Relaxed structures from a DFT study of the reaction O-H* + AlCl3 → O-AlCl2* + HCl (first ligand exchange) on hydroxylated wurtzite ZnO(10-10), with 3.0 terminal OH, 3.0 bridging OH and 3.0 H2O per nm²

They can include metastable forms and reference structures, such as a clean host or a free molecule. Learned potentials proposed many of the starting structures, and made any amorphous part.

A slab (AlCl3H32O80Zn64), relaxed in r2SCAN+rVV10 with the first 88 atoms held:
180
Lattice="12.9027 0 0 0 10.3924 0 0 0 30" pbc="T T F"
H 1.854 4.167 6.003
H 8.318 4.17 6.008
H 1.847 9.373 6
H 8.319 9.37 6.008
H 6.069 4.037 6.57
H 12.515 4.037 6.569
H 6.075 9.238 6.571
H 12.517 9.236 6.568
O 1.286 4.003 6.761
O 5.088 4.026 6.765
O 7.744 4.007 6.762
O 11.533 4.026 6.764
O 1.282 9.206 6.76
O 5.092 9.226 6.764
O 7.747 9.205 6.763
O 11.533 9.224 6.76
H 4.942 3.122 7.176
H 11.389 3.121 7.174
H 4.946 8.321 7.171
H 11.388 8.32 7.169
H 1.544 2.453 7.562
H 7.999 2.456 7.565
H 1.546 7.647 7.561
H 8.002 7.651 7.565
O 4.84 1.925 8.349
O 11.291 1.925 8.347
Zn 1.596 5.087 8.326
Zn 8.048 5.091 8.327
O 4.841 7.121 8.347
O 11.292 7.121 8.347
Zn 1.595 10.286 8.326
Zn 8.048 10.287 8.33
Zn 4.858 0.016 8.387
Zn 11.307 0.016 8.384
O 1.598 1.899 8.387
O 8.049 1.902 8.389
Zn 4.857 5.212 8.388
Zn 11.308 5.212 8.388
O 1.599 7.095 8.386
O 8.051 7.097 8.39
Zn 3.285 2.573 9.286
Zn 6.37 2.577 9.334
Zn 9.738 2.574 9.289
Zn 12.822 2.575 9.333
O 3.223 4.545 9.29
O 9.675 4.546 9.292
Zn 3.287 7.769 9.285
Zn 6.372 7.772 9.333
Zn 9.739 7.77 9.288
Zn 12.823 7.772 9.332
O 3.223 9.742 9.289
O 9.676 9.742 9.292
O 0.008 4.541 9.365
O 6.46 4.542 9.366
O 0.007 9.737 9.365
O 6.46 9.737 9.367
O 3.217 1.942 11.145
O 9.669 1.943 11.146
O 3.217 7.139 11.144
O 9.669 7.139 11.147
O 0 1.941 11.18
O 6.451 1.942 11.181
Zn 0.002 5.164 11.217
Zn 3.221 5.161 11.169
Zn 6.453 5.164 11.218
Zn 9.673 5.161 11.171
O 0 7.138 11.18
O 6.451 7.138 11.181
Zn 0.001 10.359 11.217
Zn 3.221 10.357 11.169
Zn 6.452 10.36 11.218
Zn 9.673 10.357 11.171
Zn 1.617 2.58 12.08
Zn 4.825 2.575 12.082
Zn 8.068 2.58 12.08
Zn 11.278 2.576 12.082
O 1.624 4.546 12.136
O 4.824 4.545 12.131
O 8.075 4.546 12.136
O 11.277 4.545 12.132
Zn 1.617 7.776 12.079
Zn 4.826 7.771 12.081
Zn 8.068 7.777 12.08
Zn 11.279 7.772 12.082
O 1.623 9.742 12.136
O 4.824 9.74 12.131
O 8.075 9.743 12.136
O 11.276 9.74 12.132
O 1.589 1.963 13.948
O 8.06 1.971 13.949
Zn 8.078 0.002 13.982
O 4.848 1.964 13.955
O 11.289 1.957 13.953
Zn 1.601 5.191 13.986
Zn 4.841 5.191 13.984
Zn 8.052 5.19 13.991
Zn 11.278 5.184 13.984
O 1.61 7.158 13.962
O 4.844 7.158 13.963
O 8.048 7.157 13.953
O 11.296 7.157 13.961
Zn 1.6 10.385 13.986
Zn 4.844 10.378 13.984
Zn 11.294 10.377 13.987
Zn 3.211 2.599 14.84
Zn 6.463 2.594 14.896
Zn 9.675 2.583 14.893
Zn 12.888 2.58 14.918
O 3.222 4.573 14.919
O 9.661 4.557 14.906
O 12.898 4.558 14.915
Zn 0.002 7.768 14.924
Zn 3.226 7.765 14.903
Zn 6.453 7.782 14.923
Zn 9.666 7.782 14.883
O 0.003 9.743 14.924
O 3.216 9.732 14.874
O 6.469 9.755 14.896
O 9.677 9.754 14.909
O 6.44 4.574 14.959
O 3.201 1.959 16.673
O 9.665 1.962 16.735
O 9.654 7.151 16.726
Zn 3.289 10.385 16.708
Zn 9.76 0 16.76
O 12.87 1.94 16.779
O 6.495 1.979 16.766
Zn 3.221 5.2 16.761
Zn 6.436 5.232 16.806
Zn 9.739 5.188 16.758
Zn 12.804 5.183 16.776
O 3.245 7.148 16.785
O 0.032 7.154 16.811
O 6.441 7.179 16.808
Zn 6.444 10.389 16.75
Zn 12.821 10.366 16.786
Zn 4.829 2.474 17.628
O 1.585 4.454 17.628
O 4.856 9.801 17.628
Zn 1.602 2.436 17.729
Zn 11.271 2.627 17.743
O 4.829 4.462 17.683
O 8.06 4.523 17.728
O 11.27 4.532 17.72
Zn 11.268 7.808 17.696
O 1.628 9.737 17.675
O 8.085 9.708 17.7
O 11.283 9.711 17.727
Zn 8.094 2.521 17.794
Zn 1.655 7.742 17.762
Zn 8.079 7.712 17.801
Zn 4.838 7.885 17.757
H 8.141 5.106 18.543
H 1.689 10.263 18.518
H 8.122 10.277 18.521
H 1.468 4.641 18.592
H 4.561 4.644 18.663
H 4.759 0.52 18.929
H 11.182 0.521 18.938
H 11.229 5.725 18.955
O 1.992 1.427 19.309
O 4.589 1.431 19.308
O 8.365 1.395 19.322
O 11.027 1.427 19.329
O 8.409 6.59 19.323
O 11.086 6.642 19.325
H 3.591 1.423 19.482
H 10.049 1.432 19.535
H 10.115 6.651 19.555
O 1.687 7.028 19.575
O 3.759 4.661 19.935
H 0.776 6.873 19.864
Cl 4.707 7.371 19.936
H 7.813 1.549 20.094
H 1.488 1.702 20.083
H 7.822 6.727 20.073
H 3.421 3.786 20.157
Cl 0.897 4.43 20.616
Al 2.717 5.931 20.608
Cl 2.849 6.493 22.633

A slab (AlCl3H32O80Zn64), relaxed in r2SCAN+rVV10 with the first 88 atoms held:
180
Lattice="12.9027 0 0 0 10.3924 0 0 0 30" pbc="T T F"
H 1.854 4.167 6.003
H 8.318 4.17 6.008
H 1.847 9.373 6
H 8.319 9.37 6.008
H 6.069 4.037 6.57
H 12.515 4.037 6.569
H 6.075 9.238 6.571
H 12.517 9.236 6.568
O 1.286 4.003 6.761
O 5.088 4.026 6.765
O 7.744 4.007 6.762
O 11.533 4.026 6.764
O 1.282 9.206 6.76
O 5.092 9.226 6.764
O 7.747 9.205 6.763
O 11.533 9.224 6.76
H 4.942 3.122 7.176
H 11.389 3.121 7.174
H 4.946 8.321 7.171
H 11.388 8.32 7.169
H 1.544 2.453 7.562
H 7.999 2.456 7.565
H 1.546 7.647 7.561
H 8.002 7.651 7.565
O 4.84 1.925 8.349
O 11.291 1.925 8.347
Zn 1.596 5.087 8.326
Zn 8.048 5.091 8.327
O 4.841 7.121 8.347
O 11.292 7.121 8.347
Zn 1.595 10.286 8.326
Zn 8.048 10.287 8.33
Zn 4.858 0.016 8.387
Zn 11.307 0.016 8.384
O 1.598 1.899 8.387
O 8.049 1.902 8.389
Zn 4.857 5.212 8.388
Zn 11.308 5.212 8.388
O 1.599 7.095 8.386
O 8.051 7.097 8.39
Zn 3.285 2.573 9.286
Zn 6.37 2.577 9.334
Zn 9.738 2.574 9.289
Zn 12.822 2.575 9.333
O 3.223 4.545 9.29
O 9.675 4.546 9.292
Zn 3.287 7.769 9.285
Zn 6.372 7.772 9.333
Zn 9.739 7.77 9.288
Zn 12.823 7.772 9.332
O 3.223 9.742 9.289
O 9.676 9.742 9.292
O 0.008 4.541 9.365
O 6.46 4.542 9.366
O 0.007 9.737 9.365
O 6.46 9.737 9.367
O 3.217 1.942 11.145
O 9.669 1.943 11.146
O 3.217 7.139 11.144
O 9.669 7.139 11.147
O 0 1.941 11.18
O 6.451 1.942 11.181
Zn 0.002 5.164 11.217
Zn 3.221 5.161 11.169
Zn 6.453 5.164 11.218
Zn 9.673 5.161 11.171
O 0 7.138 11.18
O 6.451 7.138 11.181
Zn 0.001 10.359 11.217
Zn 3.221 10.357 11.169
Zn 6.452 10.36 11.218
Zn 9.673 10.357 11.171
Zn 1.617 2.58 12.08
Zn 4.825 2.575 12.082
Zn 8.068 2.58 12.08
Zn 11.278 2.576 12.082
O 1.624 4.546 12.136
O 4.824 4.545 12.131
O 8.075 4.546 12.136
O 11.277 4.545 12.132
Zn 1.617 7.776 12.079
Zn 4.826 7.771 12.081
Zn 8.068 7.777 12.08
Zn 11.279 7.772 12.082
O 1.623 9.742 12.136
O 4.824 9.74 12.131
O 8.075 9.743 12.136
O 11.276 9.74 12.132
O 4.823 1.96 13.95
O 1.59 7.145 13.947
O 8.053 7.149 13.941
O 4.828 7.152 13.948
Zn 1.607 0.004 13.988
Zn 8.06 0.009 13.979
O 1.578 1.972 13.961
O 8.076 1.978 13.962
O 11.304 1.963 13.963
Zn 1.591 5.174 13.999
Zn 4.834 5.182 13.979
Zn 8.083 5.182 13.992
Zn 11.303 5.187 13.986
O 11.302 7.16 13.964
Zn 4.826 10.381 13.98
Zn 11.308 10.382 13.984
Zn 9.666 7.792 14.849
Zn 3.201 2.573 14.898
Zn 6.441 2.587 14.874
Zn 9.697 2.588 14.906
O 3.22 4.546 14.887
O 6.461 4.562 14.907
O 9.695 4.564 14.937
Zn 0.013 7.783 14.93
Zn 3.203 7.785 14.869
Zn 6.442 7.77 14.878
O 6.452 9.742 14.886
O 0.01 9.759 14.937
O 3.215 9.755 14.904
O 9.672 9.761 14.884
Zn 12.893 2.561 14.975
O 12.887 4.549 14.971
Zn 9.761 0.053 16.712
O 3.181 1.964 16.744
O 6.421 1.956 16.731
Zn 3.309 5.182 16.729
O 3.21 7.143 16.704
O 9.608 7.127 16.695
Zn 6.364 10.382 16.736
Zn 3.282 0.003 16.761
Zn 12.86 0.016 16.806
O 9.734 2.024 16.777
Zn 6.38 5.174 16.762
Zn 9.746 5.175 16.779
Zn 12.866 5.16 16.825
O 0.013 7.128 16.799
O 6.444 7.14 16.754
O 12.88 1.992 16.866
Zn 4.802 7.825 17.642
Zn 8.061 7.759 17.649
Zn 11.252 7.824 17.592
O 8.075 9.732 17.615
O 11.276 9.717 17.64
Zn 8.053 2.432 17.705
Zn 4.808 2.615 17.69
O 1.66 4.512 17.67
O 4.845 4.531 17.719
O 8.059 4.461 17.657
O 1.618 9.678 17.692
O 4.839 9.723 17.697
Zn 1.637 7.681 17.806
Zn 1.608 2.507 17.889
O 11.263 4.643 17.907
Zn 11.318 2.563 17.968
H 1.749 5.062 18.5
H 1.716 10.24 18.519
H 8.042 10.287 18.457
H 8.18 4.676 18.601
H 4.808 5.693 18.823
H 10.944 0.336 18.898
H 4.836 0.536 18.906
O 2.083 1.281 19.314
O 8.121 1.304 19.259
O 4.678 1.435 19.311
O 2.096 6.585 19.308
O 4.742 6.6 19.277
O 10.776 6.907 19.253
O 10.75 1.2 19.362
H 9.765 1.233 19.515
H 3.686 1.404 19.503
H 3.768 6.636 19.536
O 7.647 7.139 19.546
Al 11.334 5.205 19.685
H 6.725 6.898 19.751
H 7.511 1.492 19.978
Cl 12.718 3.37 19.978
H 8.243 6.515 20
H 10.988 7.449 20.024
H 1.57 1.444 20.113
H 1.513 6.617 20.08
Cl 9.376 4.471 20.469
Cl 12.455 6.173 21.38

A slab (AlCl3H32O80Zn64), relaxed in r2SCAN+rVV10 with the first 88 atoms held:
180
Lattice="12.9027 0 0 0 10.3924 0 0 0 30" pbc="T T F"
H 1.854 4.167 6.003
H 8.318 4.17 6.008
H 1.847 9.373 6
H 8.319 9.37 6.008
H 6.069 4.037 6.57
H 12.515 4.037 6.569
H 6.075 9.238 6.571
H 12.517 9.236 6.568
O 1.286 4.003 6.761
O 5.088 4.026 6.765
O 7.744 4.007 6.762
O 11.533 4.026 6.764
O 1.282 9.206 6.76
O 5.092 9.226 6.764
O 7.747 9.205 6.763
O 11.533 9.224 6.76
H 4.942 3.122 7.176
H 11.389 3.121 7.174
H 4.946 8.321 7.171
H 11.388 8.32 7.169
H 1.544 2.453 7.562
H 7.999 2.456 7.565
H 1.546 7.647 7.561
H 8.002 7.651 7.565
O 4.84 1.925 8.349
O 11.291 1.925 8.347
Zn 1.596 5.087 8.326
Zn 8.048 5.091 8.327
O 4.841 7.121 8.347
O 11.292 7.121 8.347
Zn 1.595 10.286 8.326
Zn 8.048 10.287 8.33
Zn 4.858 0.016 8.387
Zn 11.307 0.016 8.384
O 1.598 1.899 8.387
O 8.049 1.902 8.389
Zn 4.857 5.212 8.388
Zn 11.308 5.212 8.388
O 1.599 7.095 8.386
O 8.051 7.097 8.39
Zn 3.285 2.573 9.286
Zn 6.37 2.577 9.334
Zn 9.738 2.574 9.289
Zn 12.822 2.575 9.333
O 3.223 4.545 9.29
O 9.675 4.546 9.292
Zn 3.287 7.769 9.285
Zn 6.372 7.772 9.333
Zn 9.739 7.77 9.288
Zn 12.823 7.772 9.332
O 3.223 9.742 9.289
O 9.676 9.742 9.292
O 0.008 4.541 9.365
O 6.46 4.542 9.366
O 0.007 9.737 9.365
O 6.46 9.737 9.367
O 3.217 1.942 11.145
O 9.669 1.943 11.146
O 3.217 7.139 11.144
O 9.669 7.139 11.147
O 0 1.941 11.18
O 6.451 1.942 11.181
Zn 0.002 5.164 11.217
Zn 3.221 5.161 11.169
Zn 6.453 5.164 11.218
Zn 9.673 5.161 11.171
O 0 7.138 11.18
O 6.451 7.138 11.181
Zn 0.001 10.359 11.217
Zn 3.221 10.357 11.169
Zn 6.452 10.36 11.218
Zn 9.673 10.357 11.171
Zn 1.617 2.58 12.08
Zn 4.825 2.575 12.082
Zn 8.068 2.58 12.08
Zn 11.278 2.576 12.082
O 1.624 4.546 12.136
O 4.824 4.545 12.131
O 8.075 4.546 12.136
O 11.277 4.545 12.132
Zn 1.617 7.776 12.079
Zn 4.826 7.771 12.081
Zn 8.068 7.777 12.08
Zn 11.279 7.772 12.082
O 1.623 9.742 12.136
O 4.824 9.74 12.131
O 8.075 9.743 12.136
O 11.276 9.74 12.132
O 1.586 7.149 13.949
O 4.823 7.144 13.943
O 8.05 7.151 13.948
Zn 1.606 0.003 13.982
Zn 11.299 -0.001 13.978
O 1.583 1.97 13.959
O 4.828 1.962 13.953
O 8.075 1.969 13.961
O 11.31 1.97 13.96
Zn 1.602 5.179 13.996
Zn 4.845 5.174 13.984
Zn 8.078 5.182 13.998
Zn 11.294 5.186 13.985
O 11.297 7.157 13.959
Zn 4.828 10.383 13.984
Zn 8.058 10.387 13.988
Zn 3.207 2.575 14.901
Zn 6.443 2.568 14.897
Zn 9.695 2.592 14.889
O 3.222 4.546 14.884
O 6.467 4.547 14.914
Zn 0.004 7.772 14.92
Zn 3.208 7.783 14.871
Zn 6.427 7.781 14.876
Zn 9.666 7.785 14.853
O 6.444 9.75 14.89
O 3.208 9.753 14.895
O 9.69 9.755 14.891
O 12.901 9.751 14.93
Zn 12.901 2.582 14.955
O 9.694 4.569 14.955
O 12.887 4.565 14.965
Zn 3.3 -0.001 16.75
Zn 9.615 0.056 16.72
O 3.183 1.958 16.741
Zn 3.326 5.181 16.73
O 3.194 7.141 16.703
O 6.413 7.124 16.741
O 9.631 7.123 16.707
Zn 0.013 0.049 16.751
O 6.438 1.958 16.764
O 9.737 2.026 16.755
O 12.894 1.999 16.841
Zn 6.377 5.168 16.775
Zn 9.753 5.168 16.806
Zn 12.879 5.166 16.817
O 12.879 7.148 16.805
Zn 6.415 10.357 16.789
Zn 8.014 7.886 17.534
Zn 11.229 7.764 17.634
O 11.284 9.723 17.644
O 8.066 9.773 17.633
Zn 8.065 2.472 17.691
Zn 4.812 2.606 17.71
O 1.663 4.511 17.653
O 4.844 4.516 17.721
O 8.067 4.478 17.684
Zn 4.797 7.812 17.678
O 1.604 9.678 17.676
O 4.832 9.71 17.687
Zn 1.63 7.691 17.786
Zn 1.62 2.512 17.884
Zn 11.307 2.547 17.923
O 11.303 4.624 17.929
H 1.734 5.071 18.483
H 1.713 10.255 18.501
H 11.169 10.311 18.483
H 8.114 4.78 18.608
H 4.832 0.513 18.9
H 8.067 0.478 18.917
H 4.765 5.724 18.902
O 2.06 1.232 19.285
O 10.825 1.186 19.262
O 4.662 1.41 19.304
O 8.218 1.375 19.332
O 1.985 6.56 19.286
O 4.62 6.631 19.301
O 8.098 6.931 19.345
O 10.786 6.866 19.343
H 3.673 1.367 19.484
H 9.208 1.357 19.51
H 3.635 6.629 19.502
H 9.048 6.869 19.61
Al 11.383 5.111 19.725
Cl 12.869 3.364 20.019
H 1.573 1.405 20.096
H 11.305 1.377 20.075
H 1.415 6.606 20.067
H 7.557 7.118 20.119
H 11.135 7.352 20.109
Cl 9.549 4.227 20.507
Cl 12.475 6.15 21.425

A slab (AlCl3H32O80Zn64), relaxed in r2SCAN+rVV10 with the first 88 atoms held:
180
Lattice="12.9027 0 0 0 10.3924 0 0 0 30" pbc="T T F"
H 1.854 4.167 6.003
H 8.318 4.17 6.008
H 1.847 9.373 6
H 8.319 9.37 6.009
H 6.069 4.037 6.57
H 12.515 4.037 6.569
H 6.075 9.238 6.571
H 12.516 9.236 6.568
O 1.286 4.004 6.761
O 5.088 4.026 6.765
O 7.744 4.007 6.762
O 11.533 4.026 6.764
O 1.282 9.206 6.76
O 5.092 9.226 6.764
O 7.748 9.205 6.763
O 11.533 9.224 6.76
H 4.942 3.122 7.176
H 11.389 3.121 7.174
H 4.946 8.321 7.171
H 11.388 8.32 7.169
H 1.544 2.453 7.562
H 7.999 2.456 7.565
H 1.546 7.647 7.561
H 8.002 7.651 7.565
O 4.84 1.925 8.349
O 11.291 1.925 8.347
Zn 1.596 5.087 8.326
Zn 8.048 5.091 8.327
O 4.842 7.121 8.347
O 11.292 7.121 8.347
Zn 1.596 10.286 8.326
Zn 8.048 10.287 8.33
Zn 4.858 0.016 8.388
Zn 11.308 0.016 8.384
O 1.598 1.9 8.387
O 8.049 1.902 8.39
Zn 4.858 5.212 8.388
Zn 11.308 5.212 8.388
O 1.599 7.095 8.386
O 8.051 7.097 8.39
Zn 3.285 2.573 9.286
Zn 6.37 2.577 9.334
Zn 9.738 2.574 9.288
Zn 12.822 2.575 9.333
O 3.223 4.545 9.29
O 9.675 4.546 9.292
Zn 3.287 7.769 9.285
Zn 6.372 7.772 9.333
Zn 9.739 7.77 9.288
Zn 12.823 7.772 9.332
O 3.223 9.742 9.289
O 9.676 9.742 9.292
O 0.008 4.541 9.365
O 6.46 4.542 9.366
O 0.007 9.737 9.365
O 6.46 9.737 9.367
O 3.217 1.942 11.145
O 9.669 1.943 11.146
O 3.217 7.139 11.144
O 9.669 7.139 11.147
O 0 1.941 11.18
O 6.451 1.942 11.182
Zn 0.002 5.164 11.217
Zn 3.221 5.161 11.169
Zn 6.453 5.164 11.218
Zn 9.673 5.161 11.171
O 0 7.138 11.18
O 6.451 7.138 11.181
Zn 0.001 10.359 11.217
Zn 3.221 10.357 11.169
Zn 6.452 10.36 11.218
Zn 9.673 10.357 11.171
Zn 1.617 2.58 12.08
Zn 4.825 2.576 12.082
Zn 8.068 2.58 12.08
Zn 11.278 2.576 12.082
O 1.624 4.546 12.136
O 4.824 4.545 12.131
O 8.075 4.546 12.136
O 11.277 4.545 12.132
Zn 1.617 7.776 12.079
Zn 4.826 7.771 12.081
Zn 8.068 7.777 12.08
Zn 11.279 7.772 12.082
O 1.624 9.742 12.136
O 4.824 9.74 12.131
O 8.075 9.743 12.136
O 11.276 9.74 12.132
O 4.83 7.151 13.947
O 8.06 7.158 13.948
Zn 8.054 0 13.983
O 1.597 1.964 13.952
O 4.836 1.961 13.955
O 8.051 1.968 13.952
O 11.3 1.961 13.959
Zn 1.609 5.189 13.989
Zn 4.833 5.18 13.986
Zn 8.063 5.192 13.982
Zn 11.3 5.196 13.979
O 1.582 7.157 13.958
O 11.305 7.164 13.968
Zn 1.61 10.385 13.99
Zn 4.831 10.381 13.983
Zn 11.303 10.377 13.987
Zn 0.005 2.571 14.923
Zn 3.215 2.583 14.89
Zn 6.443 2.577 14.912
Zn 9.67 2.579 14.869
O 3.216 4.556 14.908
O 6.459 4.553 14.906
O 9.686 4.556 14.907
O 12.896 4.556 14.948
Zn 3.209 7.776 14.884
Zn 6.442 7.779 14.886
Zn 9.673 7.795 14.874
O 3.218 9.749 14.9
O 0.007 9.756 14.937
O 6.452 9.755 14.912
O 9.67 9.764 14.891
Zn 0.002 7.78 14.958
O 3.201 1.944 16.726
O 9.657 1.975 16.725
Zn 9.661 5.237 16.713
O 6.442 7.148 16.744
O 3.2 7.156 16.722
O 9.65 7.173 16.726
Zn 9.737 10.388 16.738
O 0.007 1.964 16.804
O 6.446 1.958 16.783
Zn 0.034 5.225 16.771
Zn 3.312 5.198 16.764
Zn 6.378 5.181 16.762
Zn 3.295 10.373 16.755
Zn 6.371 10.382 16.772
Zn 12.858 10.362 16.809
O 12.893 7.167 16.855
Zn 11.274 2.488 17.713
Zn 4.808 2.611 17.706
O 1.624 4.491 17.698
O 4.849 4.515 17.707
O 8.072 4.503 17.687
O 11.277 4.49 17.695
Zn 8.029 7.732 17.734
Zn 4.821 7.813 17.69
O 1.631 9.696 17.706
O 4.837 9.721 17.716
O 8.062 9.722 17.682
O 11.271 9.755 17.701
Zn 1.635 2.501 17.806
Zn 8.053 2.498 17.77
Zn 11.247 7.847 17.763
Zn 1.637 7.704 17.86
H 1.744 5.072 18.517
H 8.065 5.077 18.507
H 1.673 10.249 18.536
H 8.112 10.273 18.511
H 11.252 4.94 18.564
H 4.739 0.523 18.918
H 4.881 5.74 18.92
H 11.179 0.51 19.004
O 1.938 1.386 19.332
O 4.589 1.428 19.317
O 8.382 1.41 19.32
O 2.154 6.488 19.256
O 4.722 6.642 19.31
O 8.229 6.575 19.26
O 10.772 6.73 19.326
O 11.012 1.424 19.369
H 9.756 6.667 19.401
H 3.607 1.432 19.524
H 10.023 1.433 19.547
H 3.723 6.609 19.482
H 1.396 1.542 20.111
H 7.834 1.564 20.095
H 1.646 6.58 20.07
H 7.759 6.776 20.075
Cl 0.054 8.493 20.6
Cl 12.716 4.949 20.927
Al 11.625 6.809 20.87
Cl 10.241 7.051 22.442

A slab (AlCl2H31O80Zn64), relaxed in r2SCAN+rVV10 with the first 88 atoms held:
178
Lattice="12.9027 0 0 0 10.3924 0 0 0 30" pbc="T T F"
H 1.854 4.167 6.003
H 8.318 4.17 6.008
H 1.847 9.373 6
H 8.319 9.37 6.008
H 6.069 4.037 6.57
H 12.515 4.037 6.569
H 6.075 9.238 6.571
H 12.517 9.236 6.568
O 1.286 4.003 6.761
O 5.088 4.026 6.765
O 7.744 4.007 6.762
O 11.533 4.026 6.764
O 1.282 9.206 6.76
O 5.092 9.226 6.764
O 7.747 9.205 6.763
O 11.533 9.224 6.76
H 4.942 3.122 7.176
H 11.389 3.121 7.174
H 4.946 8.321 7.171
H 11.388 8.32 7.169
H 1.544 2.453 7.562
H 7.999 2.456 7.565
H 1.546 7.647 7.561
H 8.002 7.651 7.565
O 4.84 1.925 8.349
O 11.291 1.925 8.347
Zn 1.596 5.087 8.326
Zn 8.048 5.091 8.327
O 4.841 7.121 8.347
O 11.292 7.121 8.347
Zn 1.595 10.286 8.326
Zn 8.048 10.287 8.33
Zn 4.858 0.016 8.387
Zn 11.307 0.016 8.384
O 1.598 1.899 8.387
O 8.049 1.902 8.389
Zn 4.857 5.212 8.388
Zn 11.308 5.212 8.388
O 1.599 7.095 8.386
O 8.051 7.097 8.39
Zn 3.285 2.573 9.286
Zn 6.37 2.577 9.334
Zn 9.738 2.574 9.289
Zn 12.822 2.575 9.333
O 3.223 4.545 9.29
O 9.675 4.546 9.292
Zn 3.287 7.769 9.285
Zn 6.372 7.772 9.333
Zn 9.739 7.77 9.288
Zn 12.823 7.772 9.332
O 3.223 9.742 9.289
O 9.676 9.742 9.292
O 0.008 4.541 9.365
O 6.46 4.542 9.366
O 0.007 9.737 9.365
O 6.46 9.737 9.367
O 3.217 1.942 11.145
O 9.669 1.943 11.146
O 3.217 7.139 11.144
O 9.669 7.139 11.147
O 0 1.941 11.18
O 6.451 1.942 11.181
Zn 0.002 5.164 11.217
Zn 3.221 5.161 11.169
Zn 6.453 5.164 11.218
Zn 9.673 5.161 11.171
O 0 7.138 11.18
O 6.451 7.138 11.181
Zn 0.001 10.359 11.217
Zn 3.221 10.357 11.169
Zn 6.452 10.36 11.218
Zn 9.673 10.357 11.171
Zn 1.617 2.58 12.08
Zn 4.825 2.575 12.082
Zn 8.068 2.58 12.08
Zn 11.278 2.576 12.082
O 1.624 4.546 12.136
O 4.824 4.545 12.131
O 8.075 4.546 12.136
O 11.277 4.545 12.132
Zn 1.617 7.776 12.079
Zn 4.826 7.771 12.081
Zn 8.068 7.777 12.08
Zn 11.279 7.772 12.082
O 1.623 9.742 12.136
O 4.824 9.74 12.131
O 8.075 9.743 12.136
O 11.276 9.74 12.132
O 1.598 1.963 13.953
O 4.847 1.96 13.954
O 8.047 1.964 13.953
O 11.288 1.962 13.955
Zn 1.608 5.192 13.987
Zn 4.845 5.179 13.987
Zn 8.061 5.19 13.989
Zn 11.29 5.181 13.985
O 1.599 7.161 13.955
O 4.847 7.153 13.958
O 8.046 7.159 13.953
O 11.288 7.153 13.956
Zn 1.608 10.385 13.99
Zn 4.845 10.38 13.983
Zn 8.057 10.388 13.99
Zn 11.284 10.382 13.982
Zn 3.223 2.589 14.867
Zn 6.449 2.576 14.927
Zn 9.663 2.583 14.881
Zn 12.896 2.587 14.905
O 0.004 4.566 14.935
O 3.218 4.563 14.907
O 6.458 4.555 14.927
O 9.673 4.556 14.907
Zn 3.225 7.773 14.873
Zn 6.45 7.779 14.925
Zn 9.663 7.781 14.878
Zn 12.893 7.772 14.906
O 3.224 9.743 14.893
O 12.898 9.747 14.914
O 6.453 9.756 14.932
O 9.669 9.753 14.906
Zn 3.329 0.003 16.733
O 3.235 1.962 16.708
O 9.655 1.963 16.729
O 3.204 7.145 16.732
O 9.657 7.152 16.723
Zn 9.74 0 16.754
Zn 12.81 0.002 16.766
O 6.446 1.963 16.802
O 12.875 1.97 16.777
Zn 3.301 5.179 16.758
Zn 6.399 5.191 16.785
Zn 9.746 5.188 16.755
Zn 12.83 5.181 16.798
O 6.447 7.163 16.8
O 12.9 7.153 16.797
Zn 6.386 10.382 16.796
O 1.617 9.766 17.632
Zn 1.624 2.443 17.723
Zn 4.819 2.635 17.73
Zn 11.257 2.634 17.712
O 1.614 4.473 17.681
O 4.844 4.543 17.715
O 8.074 4.516 17.704
O 11.281 4.545 17.743
Zn 1.624 7.781 17.655
Zn 4.818 7.818 17.733
Zn 11.254 7.831 17.692
O 4.835 9.722 17.732
O 8.07 9.707 17.701
O 11.279 9.734 17.725
Zn 8.067 2.508 17.777
Zn 8.071 7.701 17.778
H 8.131 5.074 18.526
H 1.667 10.301 18.479
H 8.121 10.266 18.525
H 1.693 4.712 18.624
H 4.731 0.535 18.931
H 11.183 0.543 18.921
H 4.723 5.716 18.858
H 11.206 5.737 18.903
O 1.923 1.364 19.286
O 4.582 1.441 19.325
O 8.378 1.413 19.328
O 11.033 1.447 19.323
O 4.543 6.608 19.289
O 8.418 6.617 19.33
O 11.079 6.645 19.316
H 3.601 1.451 19.522
H 10.053 1.454 19.525
H 10.101 6.661 19.533
O 1.784 7.22 19.546
H 1.403 1.57 20.068
H 7.821 1.572 20.094
H 7.863 6.773 20.099
H 0.971 7.32 20.053
Al 3.199 6.548 20.42
Cl 2.694 4.465 20.686
Cl 3.537 7.637 22.187
